Computed values

The Se primary knock-on atom (PKA) in tungsten(IV) selenide (WSe2) (2H polytype, 3 W bonds, 150-atom cell, 0 K, lattice relaxed with r2SCAN+rVV10, recoil direction [0.7 0.3 -1 0.48], 31° from a bond, straight path passing 0.9 Å from the Se atom 4.6 Å ahead, single trajectory, initial kinetic energy 67.5 eV) was studied in r2SCAN meta-GGA (remark: not checked against measurements), where its trajectory maximum of E_pot − E_pot(perfect crystal) equals 51.58 eV.
Within r2SCAN meta-GGA, the B primary knock-on atom (PKA) in boron nitride (BN) (space group F-43m) (4-fold coordinated by N, 184 atoms in the cell, 0 K, knock-on direction ≈3° from [-1-1-1] and 68° from an outward bond vector, N atom 4.7 Å ahead and 0.2 Å off that line, one run with recoil energy 61.6 eV) (remark: not checked against measurements) is found to have a trajectory maximum of E_pot − E_pot(perfect crystal) of 43.89 eV.
Within r²SCAN molecular dynamics, the Te primary knock-on atom (PKA) in diantimony tritelluride (Sb2Te3) (tetradymite, CN = 6 (Sb), 140-atom cell, T = 0 K, r2SCAN+rVV10 cell parameters, knock-on direction ≈3° off [0001] and 48° off the line to a bonded neighbour, straight path missing the Sb atom 2.1 Å ahead by 2.4 Å, E_PKA = 10.9 eV, single trajectory) is found to have an excess potential energy over the defect-free crystal at t = 78.72 fs of 5.54 eV, an excess potential energy over the defect-free crystal at t = 115.95 fs of 6.13 eV, an excess potential energy over the defect-free crystal at t = 175.71 fs of 8.56 eV, an excess potential energy over the defect-free crystal at t = 265.71 fs of 8.29 eV and an excess potential energy over the defect-free crystal at t = 393.21 fs of 7.90 eV.
Within HSE06 on r²SCAN geometries, the F primary knock-on atom (PKA) in aluminium trifluoride (AlF3) (α-AlF3, CN 2 (Al), 176-atom box at 0 K, [-0.74 -0.26 1 0.58] recoil 97° from the nearest neighbour bond, impact parameter 0.1 Å on the F atom 2.9 Å away along the path, one trajectory, PKA energy 24.8 eV) (remark: not checked against measurements) is found to have a trajectory maximum of E_pot − E_pot(perfect crystal) of 16.14 eV.
Within RPBE on r²SCAN geometries, the Al primary knock-on atom (PKA) in aluminum(III) oxide (Al2O3) (corundum, CN = 6 (O), 190 atoms, 0 K, one run with E_PKA = 39.1 eV, direction [0.22 -0.47 0.25 1], 41° off a PKA-to-ligand vector, impact parameter b = 0.7 Å to Al 2.6 Å ahead) (remark: not checked against measurements) is found to have a trajectory maximum of E_pot − E_pot(perfect crystal) of 25.42 eV.
Within r²SCAN molecular dynamics, a recoiling P atom in GaP (space group F-43m) (bonded to 4 Ga, 144-atom cell at 0 K, kicked about 3° off [100], 52° from pointing at a bonded neighbour, on a line that passes 1.8 Å from the Ga atom 4.2 Å ahead, one trajectory after a recoil of 13.1 eV) is found to have an excess potential energy over the defect-free crystal at t = 3.76 fs of 0.72 eV, an excess potential energy over the defect-free crystal at t = 5.04 fs of 1.25 eV, an excess potential energy over the defect-free crystal at t = 7.69 fs of 2.60 eV, an excess potential energy over the defect-free crystal at t = 12.04 fs of 4.77 eV, an excess potential energy over the defect-free crystal at t = 17.01 fs of 6.22 eV and an excess potential energy over the defect-free crystal at t = 26.73 fs of 6.98 eV.
Within r2SCAN meta-GGA, the Al primary knock-on atom (PKA) in aluminium antimonide (AlSb) (space group F-43m) (4-fold coordinated by Sb, 144 atoms in the cell, 0 K, knock-on direction ≈3° from [100] and 53° from an outward bond vector, Sb atom 4.7 Å ahead and 2.0 Å off that line, one run with recoil energy 14.3 eV) (remark: not checked against measurements) is found to have a trajectory maximum of E_pot − E_pot(perfect crystal) of 11.73 eV.
The O primary knock-on atom (PKA) in indium gallium zinc oxide (InGaZnO4) (layered, Ga/Zn ordering, b < a < c, PKA with 2 Ga and 2 Zn nearest neighbours, 182 atoms at 0 K, fired in the [0.73 1 0.09] direction, 38° from the closest bond, track passing 0.5 Å from the O atom 3.2 Å ahead, one simulation of a 15.7 eV kick) was studied in RPBE on r²SCAN geometries (remark: not checked against measurements; may be off, as a trajectory didn't conserve energy well; may depend on the k-points and the cell's size), where its trajectory maximum of E_pot − E_pot(perfect crystal) equals 11.63 eV.
Within r²SCAN molecular dynamics, the N primary knock-on atom (PKA) in disilicon dinitride oxide (Si2N2O) (sinoite phase, lattice parameters c < b < a, knock-on atom bound to 3 Si, supercell of 200 atoms at 0 K, launched with 29.7 eV in the [0.71 -0.33 1] direction, 32° from head-on toward a bonded neighbour, Si atom 1.4 Å ahead and 0.9 Å off the launch line, single run) is found to have an excess potential energy over the defect-free crystal at t = 26.31 fs of 16.78 eV, an excess potential energy over the defect-free crystal at t = 38.43 fs of 20.00 eV, an excess potential energy over the defect-free crystal at t = 57.6 fs of 21.16 eV, an excess potential energy over the defect-free crystal at t = 87.22 fs of 19.09 eV, an excess potential energy over the defect-free crystal at t = 132.2 fs of 18.71 eV and an excess potential energy over the defect-free crystal at t = 196.45 fs of 17.05 eV.
The Ga primary knock-on atom (PKA) in gallium mononitride (GaN) (space group P63mc) (wz structure, 4 N nearest neighbours, 192 atoms at 0 K, kick direction [-0.7 1 -0.3 0.12], angular offset 50° from a neighbour bond, impact parameter 0.8 Å relative to the Ga atom 3.1 Å along the path, one simulation with 35.7 eV kinetic energy given to the PKA) was studied in r²SCAN molecular dynamics, where its excess potential energy over the defect-free crystal at t = 57.61 fs equals 24.35 eV, its excess potential energy over the defect-free crystal at t = 87.96 fs equals 26.02 eV, its excess potential energy over the defect-free crystal at t = 129.76 fs equals 26.44 eV, its excess potential energy over the defect-free crystal at t = 194.95 fs equals 22.48 eV, its excess potential energy over the defect-free crystal at t = 290.02 fs equals 21.68 eV and its excess potential energy over the defect-free crystal at t = 436.63 fs equals 19.14 eV.
Within RPBE on r²SCAN geometries, the C primary knock-on atom (PKA) in carborundum (SiC) (space group P63mc) (4H phase, one MD run in a 192-atom cell at 0 K, primary knock-on atom at one of the nonequivalent lattice sites with 4 silicon neighbours, launched with 97.2 eV roughly 3° from [0001] and 68° from head-on with a bonded atom, its line of flight missing the silicon atom 3.1 Å ahead by 0.2 Å) (remark: not checked against measurements) is found to have a trajectory maximum of E_pot − E_pot(perfect crystal) of 70.93 eV.
Within r²SCAN molecular dynamics, the Hf primary knock-on atom (PKA) in hafnium(IV) oxide (HfO2) (monoclinic P2_1/c baddeleyite structure with a < b < c and β = 99°, CN = 7 (O), 192-atom cell, 0 K, knock-on direction [-1 0.71 -0.52], 22° off aiming at a bonded neighbour, line of flight 0.8 Å from the O atom 4.9 Å in front, one MD trajectory after a 32.6 eV recoil) is found to have an excess potential energy over the defect-free crystal at t = 8.68 fs of 3.14 eV, an excess potential energy over the defect-free crystal at t = 12.51 fs of 5.98 eV, an excess potential energy over the defect-free crystal at t = 18.47 fs of 8.69 eV, an excess potential energy over the defect-free crystal at t = 28.38 fs of 14.24 eV, an excess potential energy over the defect-free crystal at t = 41.76 fs of 16.89 eV and an excess potential energy over the defect-free crystal at t = 62.6 fs of 17.93 eV.
Within RPBE on r²SCAN geometries, the As primary knock-on atom (PKA) in aluminium arsenide (AlAs) (space group F-43m) (single 14.3 eV recoil along [1 0.08 0.09] in a 144-atom cell at 0 K, 4-fold Al coordination, launched 55° from the vector to a bonded neighbour, initial line of flight passing 1.5 Å from the Al atom 4.5 Å ahead) (remark: not checked against measurements) is found to have a trajectory maximum of E_pot − E_pot(perfect crystal) of 10.68 eV.
Within RPBE on r²SCAN geometries, a recoiling Si atom in SiO2 (α-quartz structure, bonded to 4 O, 180-atom cell at 0 K, kicked along [-0.06 -0.94 1 0.29], 48° from pointing at a bonded neighbour, on a line that passes 1.2 Å from the O atom 1.1 Å ahead, one trajectory after a recoil of 35.7 eV) (remark: not checked against measurements) is found to have a trajectory maximum of E_pot − E_pot(perfect crystal) of 27.28 eV.
Within r²SCAN molecular dynamics, the Al primary knock-on atom (PKA) in aluminium nitride (AlN) (space group P63mc) (wz structure, 4 N nearest neighbours, 192 atoms at 0 K, kick direction [-0.52 1 -0.48 0.13], angular offset 41° from a neighbour bond, impact parameter 0.4 Å relative to the Al atom 3.1 Å along the path, one simulation with 61.6 eV kinetic energy given to the PKA) is found to have an excess potential energy over the defect-free crystal at t = 405.54 fs of 21.77 eV and an excess potential energy over the defect-free crystal at t = 609.14 fs of 17.40 eV.